| compound | space group | case | method | remark | result |
|---|---|---|---|---|---|
| Rb2Zn2OS2 | C2/m, No. 12 | neutral Zn monovacancy, supercell size: 28 atoms, reference: pure elements | DFT-r2SCAN | - | energy of formation 4.44 eV |
| Si2C | Cm | - | DFT-r2SCAN | - | average DOS within approximately ±0.4 eV of the Fermi level 0.106 states/eV per atom |
| TiCuAl2 | P1 | neutral Cu vacancy, 36-atom cell, from the pure elements | rev-vdW-DF2 | doubtful: it includes the strain energy of another functional's geometry | energy of formation 1.24 eV |
| LuSc3C2F4 | Cm, No. 8 | - | DFT-r2SCAN | doubtful: it relaxed to a cell whose proportions differ from the given one's by over 8% | bulk modulus 90 GPa |
| LaAt3 | - | I on the At site (2-fold site) in a sheet, 1/24 substitution | DFT-PBEsol | - | CBM depth below vacuum 3.66 eV |
| Ge6SSe4Te | P1 | neutral Se vacancy (site 2 of 4), 24-atom cell, from the pure elements | DFT-HSE06 | doubtful: it includes the strain energy of another functional's geometry | energy of formation 1.89 eV |
| Nb2TaW6 | C2/m, No. 12 | - | PET-OMat-S (machine-learned potential) | - | average volume per atom 16.8 Å3/atom |
| strontium zirconate (SrZrO3) | C2/c, No. 15 | (001)-oriented surface, 11.1-Å-thick slab | rVV10 | doubtful: it includes the strain energy of another functional's geometry | surface energy per unit area 1.11 J m⁻² |
| scandium(III) telluride (Sc2Te3) | R-3, No. 148 | (11-20)-oriented surface, 14.1-Å-thick slab | DFT-PBEsol | - | surface energy per unit area 0.60 J m⁻² |
| La2Cd2PSbO2 | P4mm, No. 99 | Sn on the Sb site, 1/4 substitution | AM05 | - | calculated gap between the highest occupied and lowest unoccupied levels 0.000 eV |
| ScZn3InO6 | R3m, No. 160 | Au on the Zn site (site 3 of 3), 1/9 substitution | SevenNet-l3i5 (machine-learned potential) | - | substitution energy 3.98 eV |
| Cs2PbCd2Se4 | C2/m, No. 12 | - | DD-r2SCANH | - | calculated band-gap energy 2.63 eV |
| bismuth tantalate (BiTaO4) | P-1, No. 2 | - | DFT-PBEsol | - | ΔE_f -2.29 eV/atom |
| YSc3GaN5 | Imm2, No. 44 | - | DFT-r2SCAN | - | calculated band-gap energy 0.87 eV |
| CsO2Cl(100) surface | Cmcm, No. 63 | 16.2-Å-thick slab | DFT-HSE06 | - | calculated band-gap energy 4.20 eV |
| Ni2Sn | P6_3/mmc, No. 194 | - | DFT-r2SCAN | - | average DOS within approximately ±0.2 eV of the Fermi level 0.599 states/eV per atom |